Simulation summary

Crystal & Symmetry & Method & Θ_D (elastic) [K] \\
\hline
BaPdSe2 & #63 & optPBE-vdW & 184.0 \\
Sc2BiSe & #12 & DFT (PBEsol) & 292.4 \\
SrPt2In2 & #12 & DFT (PBEsol) & 183.2 \\
B5P2AsSb2 & P1 & PET-MAD-S 1.6 (machine-learned potential) & 648.8 \\
ZnSiAsP & #24 & DFT (PBEsol) & 420.4 \\
GaSn2Sb & #122 & DFT (PBEsol) & 212.0 \\
NiCu4Ag2Zn & #123 & MACE-MPA-0 (machine-learned potential) & 294.9 \\
Mg2Cd2S3Se & #47 & DFT (r2SCAN) & 373.7 \\
Ba4Mg4SiGe3 & #6 & DFT (r2SCAN) & 238.4 \\
La3ScCo4Ge2Si2 & #107 & DFT (r2SCAN) & 298.1 \\
VW2Pd12 & #87 & PET-OMat-S (machine-learned potential) & 325.7 \\
ordered GaP0.4Sb0.6 & #44 & DFT (PBEsol) & 305.5 \\
Zr3Pd3GeSi2 & #44 & SevenNet-l3i5 (machine-learned potential) & 271.4 \\
ZrTi3V2C6 & C2/m & DFT (PBEsol) & 887.5 \\
SbAsN2O2 & #1 & DFT (r2SCAN) & 260.8 \\
Ba2SrZn3O6 & #5 & hybrid DFT (HSE06) & 337.6 \\
CrMoFe & #65 & MACE-MPA-0 (machine-learned potential) & 472.6 \\
Sr3In4Al2 & #12 & DFT (PBEsol) & 248.8 \\
Ag7Cu2 & #12 & DFT (PBEsol) & 247.4 \\
VZn5Pt3 & #44 & MACE-MPA-0 (machine-learned potential) & 281.9 \\
Tl5In3Zr2Te8 & P1 & MACE-MPA-0 (machine-learned potential) & 105.7 \\
IrBi2 & #12 & DFT (PBEsol) & 127.8 \\
NiAuSnSb & #156 & DFT (PBEsol) & 236.1 \\
ScPt2Ge & #63 & DFT (r2SCAN) & 288.7 \\